First-principles data

Within PBEsol, a film, in (110) orientation, of InCu2La (~7 Å thick, outermost In replaced by Pd) is found to have a mean distance to the nearest neighbour of 2.718 Å, a height between the outermost atoms of 4.958 Å and a distance from a replaced site to the nearest atom of the rest of the film of 2.753 Å.
Within r²SCAN+D3(BJ), a free-standing 2D crystal of WCu2P2Cl2 (#42) (layer count 3) is found to have a mean distance to the nearest neighbour of 2.265 Å, a height between the outermost atoms of 13.17 Å and a mean spacing of the layers of 5.204 Å.
Within r2SCAN, the (100) face of Rh2YGe2 (#139) (film 6.1 angstroms in thickness) is found to have a mean distance to the nearest neighbour of 2.536 Å, a distance between the film's outermost nuclei of 4.341 Å and a shortest distance between two atoms of 2.372 Å.
The (11-20) face of PtNi (#166) (film 8.1 angstroms in thickness) was studied in PBE, where its mean distance to the nearest neighbour equals 2.553 Å, its distance between the film's outermost nuclei equals 6.698 Å and its shortest distance between two atoms equals 2.485 Å.
Within r2SCAN, the (11-20) surface of Ga2AlSb3 (P3m1) (6.6 Å film) is found to have a mean distance to the nearest neighbour of 2.654 Å, a distance between the film's outermost nuclei of 4.883 Å and a shortest distance between two atoms of 2.639 Å.
The (100) face of ZnMgO2 (#40) (film 11.5 angstroms in thickness) was studied in PBE, where its mean distance to the nearest neighbour equals 1.941 Å, its distance between the film's outermost nuclei equals 9.920 Å and its shortest distance between two atoms equals 1.899 Å.
Within PBEsol, the (11-20) face of Si2CGe (#156) (film 3.4 angstroms in thickness) is found to have a mean distance to the nearest neighbour of 1.990 Å, a distance between the film's outermost nuclei of 2.891 Å and a shortest distance between two atoms of 1.760 Å.
A (001) film of PbBi (about 13 Å thick, with Sn for the outermost Pb) was studied in PBEsol, where its mean distance to the nearest neighbour equals 3.036 Å, its height between the outermost atoms equals 10.41 Å and its distance from a replaced site to the nearest atom of the rest of the film equals 2.991 Å.
The (100) surface of RhCo (C2/m) (16.6 Å film) was studied in PBEsol, where its mean distance to the nearest neighbour equals 2.501 Å, its distance between the film's outermost nuclei equals 14.62 Å and its shortest distance between two atoms equals 2.423 Å.
The (110) face of Lu2Si2O7 (#12) (film 10.6 angstroms in thickness) was studied in PBE, where its mean distance to the nearest neighbour equals 1.737 Å, its distance between the film's outermost nuclei equals 9.567 Å and its shortest distance between two atoms equals 1.628 Å.
Within PBEsol, the (100) face of MoWO4 (#65) (film 10.5 angstroms in thickness) is found to have a mean distance to the nearest neighbour of 1.942 Å, a distance between the film's outermost nuclei of 9.948 Å and a shortest distance between two atoms of 1.831 Å.
The (11-20) face of CoNiSi4 (#166) (film 7.6 angstroms in thickness) was studied in PBE, where its mean distance to the nearest neighbour equals 2.322 Å, its distance between the film's outermost nuclei equals 5.845 Å and its shortest distance between two atoms equals 2.293 Å.
Within PBEsol, the (11-20) face of NbSbF (#160) (film 6.1 angstroms in thickness) is found to have a mean distance to the nearest neighbour of 2.296 Å, a distance between the film's outermost nuclei of 5.074 Å and a shortest distance between two atoms of 2.055 Å.
Within PBEsol, a film, in (010) orientation, of CoB (~11 Å thick, outermost B replaced by Al) is found to have a mean distance to the nearest neighbour of 2.055 Å, a height between the outermost atoms of 11.14 Å and a distance from a replaced site to the nearest atom of the rest of the film of 2.309 Å.
Within PBE, the (110) face of Sn4Ni3 (#12) (film 11.6 angstroms in thickness) is found to have a mean distance to the nearest neighbour of 2.572 Å, a distance between the film's outermost nuclei of 10.88 Å and a shortest distance between two atoms of 2.543 Å.
Within PBE, the (010) surface of Nb2AsP (Imm2) (5.1 Å film) is found to have a mean distance to the nearest neighbour of 2.518 Å, a distance between the film's outermost nuclei of 3.420 Å and a shortest distance between two atoms of 2.460 Å.